First-principles data

BaHf₁₅O₃₁ in P1 / r2SCAN / calculated band gap E_g: 3.91 eV
Ta5Al3C in P63/mcm / r2SCAN / absorptive part ε_2 of the interband dielectric function averaged from 800 to 2500 nm: 39
K₂SiAs₂ in Ibam / r2SCAN+rVV10 / bulk modulus K: 26 GPa
K₂GePoO₆ in R3 / r2SCAN shifted to the HSE06 gap / ordinary refractive index at 589 nm: 2.04 / RI at 589 nm (along c): 1.87
Mg2Ga4Al in I4/mmm / r2SCAN / volume-specific absorption cross-section σ_abs/V of a small sphere in H₂O (400–700 nm): 7.1 μm²/μm³ / volume-specific absorption cross-section σ_abs/V of a small sphere in H₂O (700–1350 nm): 3.0 μm²/μm³
TiNiZnAl in F4̄3m / r2SCAN / formation energy per atom: -0.44 eV/atom
ordered Mg₀.₇₅Cd₀.₂₅Se in P4̄3m / r2SCAN+rVV10 / average partial charge on magnesium by Bader partitioning: 1.65 e / average partial charge on cadmium by Bader partitioning: 0.81 e / average partial charge on selenium by Bader partitioning: -1.44 e
Fr₂NbI₂Br₄ in I4/mmm / r2SCAN+rVV10 / average Bader volume of Fr: 42.1 Å³ / average Bader volume of Nb: 13.9 Å³ / average Bader volume of I: 46.6 Å³ / average Bader volume of Br: 38.0 Å³
Ba₂Pd₆GaB in R3̄m / r2SCAN / orbital-resolved DOS at E_F for Ba 5d (eV⁻¹ per Ba atom): 0.34 / orbital-resolved DOS at E_F for Pd 4d (eV⁻¹ per Pd atom): 0.19 / orbital-resolved DOS at E_F for Ga 4s (eV⁻¹ per Ga atom): 0.049 / orbital-resolved DOS at E_F for Ga 4p (eV⁻¹ per Ga atom): 0.50 / orbital-resolved DOS at E_F for B 2p (eV⁻¹ per B atom): 0.88
Sc₂I₂Cl in C2/m / r2SCAN+rVV10 / average partial charge on scandium by Bader partitioning: 1.07 e / average partial charge on iodine by Bader partitioning: -0.67 e / average partial charge on chlorine by Bader partitioning: -0.80 e
C₃HAg₂N₃O₃ in C2/c / r2SCAN+rVV10 / c-axis hole effective mass: 1.1 m_e / hole effective mass perpendicular to the bc plane: 4.4 m_e / b-axis hole mass m_h,b: 12 m_e
Sc₆ZnGa₅ in Cmmm / r2SCAN / average volume per atom: 18.6 A^3/atom
Ca₂Ni₂Ga₃ in C2/m / r2SCAN / hyperbolic window width: 0.00 eV / absorptive part ε_2 of the interband dielectric function averaged from 800 to 2500 nm: 29
Ti4CoSi in P4/mcc / r2SCAN / average volume per atom: 15.1 A^3/atom
Ag2(BF4)F2 in Pmc21 / HSE06 / calculated band gap E_g: 0.07 eV
Ra₂YbBiO₆ in Fm3̄m / r2SCAN shifted to the HSE06 gap / direct absorption onset at α = 10 μm⁻¹: 4.64 eV / optical absorption coefficient for vertical transitions at a wavelength of 589 nm: 0.00 per μm / ideal solar cell efficiency for a 0.5 μm thick absorber with direct absorption only: 2.7 %
K3Mn2Br2Cl5 in I4/mmm / HSE06 / calculated band gap E_g: 5.24 eV
BaCa₂Zn in Immm / r2SCAN / average partial charge on barium by Bader partitioning: 0.87 e / average partial charge on calcium by Bader partitioning: 0.75 e / average partial charge on zinc by Bader partitioning: -2.37 e
Hf2IrSi2 in Immm / r2SCAN / g(E_F): 0.52 per eV per atom
K₂SrMgCl₆ in P2₁/c / r2SCAN+rVV10 / valence-band separation E_v1 − E_v2: 0.00 eV
MgPd₆In₈ in R3̄ / r2SCAN / electron occupation of the 4d subshell per palladium atom: 9.4 / centroid of the occupied Pd 4d PDOS (E_F = 0): -3.37 eV / electron occupation of the 5s subshell per indium atom: 1.1 / centroid of the occupied In 5s PDOS (E_F = 0): -6.06 eV / electron occupation of the 5p subshell per indium atom: 2.1 / centroid of the occupied In 5p PDOS (E_F = 0): -3.32 eV
BaSr₈In₂ in C2/m / r2SCAN / stiffness coefficient c46: -0.3 GPa
K₂TlNpBr₆ in P2₁/c / r2SCAN+rVV10 / Np–Br nearest-neighbor distance: 2.89 Å / Tl–Br nearest-neighbor distance: 3.23 Å / K–Br nearest-neighbor distance: 3.24 Å
V₂Ni₃Ga in Cmmm / r2SCAN / local magnetic moment on V: 1.23 μ_B
Ga₁₂Al₆Ge in R3̄ / r2SCAN / g(E_F): 0.36 per eV per atom
CuNpCl₆ in C2/m / r2SCAN+U+rVV10 / hull distance: 33 meV atom⁻¹ / calculated density: 4.15 g/cm^3 / E_form (SOC): -1.557 eV/atom
Tl₂AuCl₄ in P4/mmm / r2SCAN+rVV10 / electron effective mass for density of states calculations: 15 m_e / CB effective density of states at 300 K: 1.4e+21 per cm³ / energy separation to the next conduction band of the same spin: 1.75 eV / hole mass: 5.0 m_e / DOS effective mass m*_DOS (holes): 11 m_e / valence band effective density of states N_v at 300 K: 9.4e+20 per cm³
AlCl₅ in Cm / r2SCAN+rVV10 / shortest Cl–Cl distance: 2.00 Å / Al–Cl nearest-neighbor distance: 2.12 Å
CaBe2Ge2-type PrNi₂As₂ / r2SCAN / ε″ (interband, 3 eV): 11 / ε″ (interband, 5 eV): 8.0
Na₄OsO₅ in I4 / HSE06 / size of the largest magnetic moment inside any osmium atomic sphere: 0.83 μ_B / size of the largest magnetic moment inside any oxygen atomic sphere: 0.13 μ_B
LaHfCuAs₃ in P2₁/m / r2SCAN / Fermi-level DOS including spin-orbit effects: 0.38 per eV per atom
TbPtSi in Pnma / r2SCAN / ε″ (interband, 0.5 eV): 39 / ε″ (interband, 0.75 eV): 25 / ε″ (interband, 1 eV): 18 / ε″ (interband, 1.25 eV): 18 / ε″ (interband, 1.5 eV): 20 / ε″ (interband, 2 eV): 14